Calculated properties

When Pb2SnCl8 in C2/m is calculated with r²SCAN+rVV10, the hole effective mass at 5° from the a* axis is 1.5 m₀, the hole eff. mass (5° from c) is 12 m₀ and the effective mass of holes in the b direction is 13 m₀.

When Co3 Hf4 Rh1 in R-3m is calculated with r2SCAN meta-GGA, the size of the spin moment per cobalt atom with spin-orbit interaction included is 1.53 μ_B, the size of the spin moment per rhodium atom with spin-orbit interaction included is 0.33 μ_B and the net spin magnetic moment including spin–orbit interaction is 3.82 μB per formula unit.